Computed values

According to DFT-r2SCAN, beta-lithium aluminide (remark: without LO-TO splitting) has a top optical phonon of 364 cm-1. At the DFT-PBE level, ZrZnP (space group P6̄2m) shows a volume of 16 Å³/atom. According to DFT-PBE, CuAl₇ (space group Cmmm) has a volume of 16 Å³/atom. At the DFT-PBEsol level, Sr2RuNbO6 (space group I4/m) (-3% uniaxial strain along [110]) shows a lattice constant c of 8.027 Å, a density of 6.361 g/cm³, a mean distance to the nearest neighbour of 2.088 Å, a shortest distance from Sr to its first shell of neighbours of 2.591 Å, a longest distance from Sr to its first shell of neighbours of 3.043 Å and a mean transverse strain of 0.649 %. According to DFT (LDA), MgCdSn2O4 (space group P4mm) has a hole mass (harmonic mean over directions) of 0.656 m_e. At the DFT-PBEsol level, ordered Ga₀.₅Al₀.₅As₀.₅Sb₀.₅ (space group P3m1) (at 2 GPa) shows a volume of 25 Å³/atom. According to revPBE, NiCu (space group Pm-3m) has a mean Fermi velocity of 2.172 10⁵ m/s and a largest spin moment on one atom of 0.195 μB. At the HSE06@PBE level, Al3InAs4 (space group P-43m) (+0.5% uniaxial strain along [110]) shows a computed band gap of 1.9 eV. At the mBJ level, Sc₂Ni₂SnTe (space group R3m) shows a computed band gap of 0.2 eV. According to DFT-r2SCAN, WReO6 (space group Pmma) (+2% uniaxial strain along [100]) has a density of states within about 0.4 eV of the Fermi level of 0.133 states/eV per atom. According to GW (G₀W₀@PBE), α-cesium chloride has a computed band gap of 7.5 eV. In the lab, it shows a band gap of 8.2 eV. According to RPBE, MgO (space group P42/mnm) has a hole mass (harmonic mean over directions) of 2.019 m_e. According to DFT-r2SCAN, ordered Hf₀.₇₅Zr₀.₂₅O₂ (space group P1̄) (P1̄ chemical order, 46% hetero-pairs) (remark: doubtful: it includes the strain energy of another functional's geometry) has an energy relative to the P1 order with 50% unlike pairs of 0.054 meV/atom. At the DFT-PBE level, Sr₃In (space group Fm3̄m) (remark: without LO-TO splitting) shows a top optical phonon of 113 cm-1. At the DFT-r2SCAN level, PbRuS4 (space group Cmmm) shows a density of states within about 0.4 eV of the Fermi level of 0.676 states/eV per atom and a largest spin moment on one atom of 1.123 μB. At the DFT-PBEsol level, Ta3Mo2CrN6 (space group P3m1) (+0.5% biaxial strain in the (0001) plane) shows a computed band gap of 0.0 eV. At the DFT-r2SCAN level, ordered ScTaAl₁.₅Ga₀.₅Si₂ (space group C2) (-3% biaxial strain in (001), no Poisson relaxation) shows a computed band gap of 0.0 eV. According to DFT (LDA), ordered W₀.₂₅Mo₀.₇₅Te₂ (space group Imm2) (uniaxially strained by +1.2% along [010]) (remark: doubtful: the k-mesh, or the interpolation on it, may be too coarse) has a mean electron mass of 0.51 m_e. According to GFN1-xTB (tight binding), SC16 gallium arsenide (+3% biaxial strain in (111), no Poisson relaxation) has an energy relative to the unstrained cell of 14.30 meV/atom and a mean in-plane stress, positive in tension of 3.237 GPa. At the EAM (force field) level, Cu₅Co₃ (space group P6̄m2) shows a volume of 13 Å³/atom. According to B3LYP, GeSiO4 (space group P21) (-0.75% biaxial strain in the (001) plane) has a computed band gap of 6.1 eV. According to AM05, CoNiSi4 (space group P4/mmm) (-1.5% uniaxial strain along [001]) has a density of states within about 0.2 eV of the Fermi level of 0.172 states/eV per atom, an energy relative to the unstrained cell of 1.530 meV/atom and a uniaxial stress, positive in tension of -2.475 GPa. According to DFT-PBE, Fe5Rh4Cu (space group P4/m) has a density of 9.396 g/cm³, a mean distance to the nearest neighbour of 2.568 Å, a lattice constant a of 6.662 Å, a lattice constant c of 3.004 Å and a mean distance from the Cu site to its 8 nearest neighbours of 2.548 Å. According to rSCAN, ReCu₂Cl₆ (space group R3̄) (remark: not the ground state) has a hole mass (harmonic mean over directions) of 2.163 m_e and a largest spin moment on one atom of 2.326 μB.